formula; space group; theory; unscreened free-electron (Drude) plasma energy [eV]; smallest eigenvalue of the unscreened plasma frequency tensor [eV]; energy of the lowest plasmon mode [eV]; −Re(ε)/Im(ε) at a wavelength of 633 nm; solar absorptance of an opaque sample [%]; visible transmittance T_vis at a film thickness of 10 nm [%]
intermetallic Ta₅Nb; Cmmm; r²SCAN; 7.80; 7.45; 21.68; 0.56; 32; 42